Formula	Symmetry	System	Theory	Remark	Result	experimental value
Eu₃GaO	P2₁/m, no. 11	-	r²SCAN	-	net spin moment 0.0 μB per atom	-
RbBeP	P4/nmm	-	r2SCAN+rVV10	-	D_calc 3.30 g cm⁻³; decomposition energy (negative if stable) 135 meV atom⁻¹; crystal binding energy relative to isolated atoms 3.21 eV/atom	-
SrMgGe	P4/nmm, no. 129	-	r²SCAN	-	E_form -0.6 eV/atom	-
SrNb₂O₄	Pnma, no. 62	-	r²SCAN	-	cell volume per atom 12 Å^3/atom	-
kesterite Ag₂ZnSiS₄	-	-	HSE06	-	computed E_g 2.8 eV	Ag2ZnSiS4 (Pc): optical gap = 3.28 eV
Mn₂AuTe₆	P2₁/c, no. 14	-	r²SCAN	-	E_form -0.2 eV/atom	-
Pd₂ZnAl	Fm3̄m, no. 225	-	r²SCAN	-	net spin moment 0.0 μB per atom	-
BaNi₃O₇	R3̄, no. 148	-	r2SCAN+U	-	D_calc 4.95 g cm⁻³; decomposition energy (negative if stable) 112 meV atom⁻¹	-
Ti₃Co₄Ga	R3̄m, no. 166	(011̄8) facet	r²SCAN	-	vacuum work function 4.4 eV	-
Mg₃MoO₆	R3̄, no. 148	-	r²SCAN	-	bulk modulus K 146 GPa	-
Y₂BeC₂	I4/mmm, no. 139	-	r2SCAN+rVV10	-	net spin moment 0.0 μB per atom	-
Ba9Ge3N10	P63/m	compare: mixture	RPBE against the same mixture relaxed again	-	RPBE reaction energy for formation from the competing phases 88 meV atom⁻¹	-
filled skutterudite PrRu₄As₁₂	-	-	r²SCAN	-	D_calc 7.70 g cm⁻³; decomposition energy (negative if stable) 1 meV atom⁻¹; density of states at the Fermi level 0.39 per eV per atom	-
KNbB₂O₆	Cmc2₁, no. 36	-	r²SCAN	-	cell volume per atom 15 Å^3/atom	-
Cs9Ag3As2I6	R-3m	-	HSE06	-	computed minimum vertical gap between the valence and conduction bands 2.59 eV; computed E_g^SOC 2.25 eV	-
Pd₄Sb	R3̄m, no. 166	-	r²SCAN	-	cell volume per atom 16 Å^3/atom	-
ScZr3C3	P2/m	-	r2SCAN+rVV10	-	modulus of elasticity in shear 121 GPa; tensile modulus 290 GPa	-
Bi31MoAs16S32	Pm	-	r2SCAN+rVV10	the magnetic order is undecided	largest local moment 1.76 μB; μ_0M_s 0.02 T; ferromagnetic stabilization energy relative to the lowest competing magnetic order 0.0 meV per magnetic atom	-
Ga₂Al₄O₈(O₂)	Pnnm, no. 58	-	r2SCAN+rVV10	-	D_calc 3.54 g cm⁻³; decomposition energy (negative if stable) 136 meV atom⁻¹; crystal binding energy relative to isolated atoms 5.74 eV/atom	-
Mo₂SiSe₄S₂	P2₁/c, no. 14	-	r²SCAN	-	computed E_g 1.0 eV	-
hcp Ni	P6₃/mmc, no. 194	-	OFR2	-	net spin moment 0.7 μB per atom	Ni (fcc, Fm-3m): saturation moment per atom = 0.6 μB
CaYAlTiO₆	P1̄, no. 2	-	r²SCAN	-	D_calc 4.68 g cm⁻³; decomposition energy (negative if stable) 8 meV atom⁻¹; crystal binding energy relative to isolated atoms 6.69 eV/atom	-
MgAl2SnO6	R3	-	r²SCAN	-	E_form -2.8 eV/atom	-
TlTa₆S₄	Pmc2₁, no. 26	-	r²SCAN	-	D_calc 10.10 g cm⁻³; decomposition energy (negative if stable) 39 meV atom⁻¹; crystal binding energy relative to isolated atoms 6.36 eV/atom; density of states at the Fermi level 0.35 per eV per atom	-